DFT results

| Crystal | Space group | System | Method | Remark | Result |
|---|---|---|---|---|---|
| bare α-Al2O3(0001) | - | reaction Al* + HfCl4(g) → [1 Hf in Al's place, with 1 Cl adsorbed]* + AlCl3(g) at a top Al atom (originally bonded to 3 O), 1.37 nm² cell | r²SCAN+rVV10 | not checked against measurements | ΔE_rxn of the conversion -0.45 eV |
| RhF6* + Al* -> RhF5* + AlF* on Rh (111) | - | - | optB88-vdW//rev-vdW-DF2 | this method puts whole depositions too far uphill | reaction energy with each species adsorbed separately -3.31 eV |
| monoclinic InGaZnO4 | P2/m | Si–vacancy complex (Si_Ga–V_Zn), Ga and Zn ordered in rows, charge 0, spin 1/2, about C1 symmetry, nucleus: Zn with 4 O at 1.97 to 1.99 Å, 1.99 Å from the atom with the most spin | DD-PBE0 on HSE06 geometries | this charge is never the stable one | ⁶⁷Zn quadrupolar coupling constant CQ 10.6 MHz; integrated spin magnetization in the atom's Voronoi volume 0.001 electrons |
| RuCp2 adsorbed on Ru(0001) precovered with 10.1 O per nm² | - | slab cell with a surface area of 1.59 nm² | optB88-vdW//rev-vdW-DF2 | the same calculation in rev-vdW-DF2 missed its lab check on clean surfaces; includes a transfer of charge that depends on the cell, and is probably overstated; it binds differently on the clean surface | ΔE_ads relative to the clean surface (positive = weaker adsorption) 0.04 eV |
| wurtzite GaN with compensating vacancies on 4.17% of the cation sites and compensating vacancies on 4.17% of the N sites | - | stress-free, Ga46N46 cell | HSE06 | not checked against measurements | k_t² 0.9 % |
| surface step Al(C2H5)2* + TiF4* → Al(C2H5)2F* + TiF3* on the aluminum-terminated (110) face of Al3Ti | - | - | harmonic transition-state theory on rev-vdW-DF2 | this method missed its lab check on barriers; further bonds break past the saddle | log10 of the forward reaction rate per site in s⁻¹ at unit coverages and 200 °C 5.9; log10 of the forward reaction rate per site in s⁻¹ at unit coverages and 300 °C 7.0; log10 of the forward reaction rate per site in s⁻¹ at unit coverages and 400 °C 7.8; log10 of the reverse reaction rate per site in s⁻¹ at unit coverages and 300 °C 11.8 |
| a free-standing (111) film of 5 cation layers cut from cubic P-43m HfO2 | - | bare, held to its symmetry | r²SCAN+rVV10 | not checked against measurements | bulk energy difference ΔE, parent phase minus monoclinic (P21/c) phase 152.1 meV per cation |
| amorphous SiO2 with 4.1×10¹⁴ OH/cm² | - | reaction O-H* + Ru(C6H6)(chd) → O-Ru(C6H6)(chd·H)* (Ru(C6H6)(chd) = (benzene)(1,3-cyclohexadiene)ruthenium) at a full inhibitor layer of bis(dimethylamino)dimethylsilane (bound by SiMe2(NMe2)2 + H* → SiC4H12N* + C2H7N; 2.1 per nm²), less one molecule per cell,, in-plane cell area 1.45 nm² | optB88-vdW//r²SCAN+rVV10 | not checked against measurements; one patch of a glass that a learned potential made; the reference layer relaxed to a lower form; the slab has a lower form | reaction energy with the products still adsorbed, referenced to the separated reactants -0.59 eV |
| gas-phase ligand exchange via proton transfer TiBr4 + HN(CH3)2 → Ti(N(CH3)2)Br3 + HBr | - | - | transition-state theory with Eckart tunneling on PW6B95-D3(BJ)//ωB97X-D3(BJ) | the same calculation in ωB97M-V missed its lab check on rates | log₁₀ of the second-order rate constant (cm³ molecule⁻¹ s⁻¹) in the infinite-pressure limit at 100 °C -20.3; log₁₀ of the second-order rate constant (cm³ molecule⁻¹ s⁻¹) in the infinite-pressure limit at 200 °C -19.0; log₁₀ of the second-order rate constant (cm³ molecule⁻¹ s⁻¹) in the infinite-pressure limit at 300 °C -18.1; log₁₀ of the second-order rate constant (cm³ molecule⁻¹ s⁻¹) in the infinite-pressure limit at 400 °C -17.4 |
| Ge (Fd-3m) with P on 0.781% of the Ge sites (3.4×10²⁰ cm⁻³) | - | periodic array of neutral dopants, at the undoped r2SCAN lattice, no spin-orbit coupling, conduction band edge taken at L | TASK on r²SCAN geometries | the same calculation in HSE06 missed its lab check; the sampled k-points may miss some valleys | electron optical effective mass 0.156 mₑ; unscreened plasma frequency 1.74 eV |
| Si(110) with one H on every top Si atom after H→Br exchange of 4.8 per nm² | - | removal of one surface atom as SiBr2(g), 1.25 nm² slab cell | HSE06//r²SCAN+rVV10 | not checked against measurements; an upper bound | ΔE_rem (minimum over sites found, any ligands supplied by the surface) 4.76 eV |
| a single Cu adatom at a B step (with a triangular microfacet), with Sn in every second site of its edge, of Cu(111) | - | - | transition-state theory on RPBE with r²SCAN+rVV10's prefactor | the same calculation in r2SCAN+rVV10 missed its lab check on barriers; the adatom is metastable, as it's lower once it enters or rearranges the surface; the added element's arrangement is assumed; only a scale, as the barrier is under 3 kT | intralayer hop rate per path on the terrace, 100 °C 1.7e+11 s⁻¹; intralayer hop rate per path on the terrace, 250 °C 3.5e+11 s⁻¹; intralayer hop rate per path on the terrace, 400 °C 5.2e+11 s⁻¹ |